First-principles data

## orthorhombic MgZn₄S₅(100) slab (Imm2), 3.8 Å film
PBEsol results
E_surf: 0.45 J/m2

## orthorhombic Mn₂CoO₃(001) slab (Immm), 13.4 Å film
PBE results
remark: doubtful: it includes the strain energy of another functional's geometry
E_surf: 1.45 J/m2

## monoclinic TiGeSi(001) slab (C2/c), 10.8 Å film
PBE results
remark: doubtful: it includes the strain energy of another functional's geometry
E_surf: 1.63 J/m2

## wurtzite ZnS(101̄0) slab, 6.6 Å film
PET-OMAD-S+D3(BJ) (machine-learned potential) results
E_surf: 0.72 J/m2

## orthorhombic Ti₂CoNiSi₂(100) slab (Pmn2₁), 7.3 Å film
PW91 results
remark: doubtful: it includes the strain energy of another functional's geometry
E_surf: 2.65 J/m2

## orthorhombic HfSiO₄(010) slab (Cmmm), 13.1 Å film
PBEsol results
remark: doubtful: it includes the strain energy of another functional's geometry
E_surf: 1.34 J/m2

## trigonal Pt₂Ni(0001) slab (P3̄m1), 6.5 Å film
PBEsol results
E_surf: 1.43 J/m2

## monoclinic NiPt(100) slab (C2/m), 8.7 Å film
CHGNet 0.3.0 (machine-learned potential) results
E_surf: 1.24 J/m2

## A-type Y₂O₃(112̄0) slab, 3.7 Å film
WC results
remark: doubtful: it includes the strain energy of another functional's geometry
E_surf: 1.26 J/m2
expt.: Y2O3 (cubic, Ia-3): mean surface energy 1.66 J/m² (surface enthalpy)

## ilmenite-type NiTiO₃(0001) slab, 4.6 Å film
PBE results
E_surf: 1.70 J/m2

## rhombohedral Al₂NP(112̄0) slab (R3m), 3.5 Å film
PBE results
E_surf: 0.40 J/m2

## SbTe (P-3m1), (10-10) surface, 12.4 Å film
PW91 results
remark: doubtful: it includes the strain energy of another functional's geometry
E_surf: 0.45 J/m2

## tetragonal ZrTiO₄(001) slab (I4₁/a), 10.4 Å film
PBEsol results
E_surf: 1.06 J/m2

## trigonal PdTeSe(112̄0) slab (P3m1), 9.8 Å film
PBE results
E_surf: 0.53 J/m2

## tetragonal GaSb(110) slab (P4/mmm), 5.8 Å film
PET-MAD-S 1.6 (machine-learned potential) results
E_surf: 0.31 J/m2

## rhombohedral In₂Ga₂As₃Sb(112̄0) slab (R3m), 8.5 Å film
r2SCAN results
remark: doubtful: it includes the strain energy of another functional's geometry
E_surf: 0.54 J/m2

## Ni2GeSi (Pmm2), (110) surface, 6.8 Å film
MACE-MPA-0 (machine-learned potential) results
E_surf: 0.83 J/m2

## orthorhombic HfTiSi₂(110) slab (Pmc2₁), 9.0 Å film
PET-OMat-S (machine-learned potential) results
E_surf: 1.98 J/m2

## SnGe3Se2Te2 (Cm), (010) surface, 10.3 Å film
PBEsol results
E_surf: 0.36 J/m2

## orthorhombic Ti₂SnGeO₈(010) slab (Immm), 9.8 Å film
LDA results
remark: doubtful: it includes the strain energy of another functional's geometry
E_surf: 1.35 J/m2

## NiZnInBi (P3m1), (11-20) surface, 6.4 Å film
AM05 results
remark: doubtful: it includes the strain energy of another functional's geometry
E_surf: 0.93 J/m2

## CaF2 (Fm-3m), (111) surface, 6.2 Å film
PET-MAD-S 1.6 (machine-learned potential) results
E_surf: 0.50 J/m2
expt.: surface energy 0.45 J/m² ((111) face, 298 K)

## cubic AuIn₂(110) slab (Fm3̄m), 9.2 Å film
r2SCAN results
E_surf: 0.66 J/m2

## MgZnO2 (R-3m), (10-10) surface, 3.5 Å film
PBE results
E_surf: 1.40 J/m2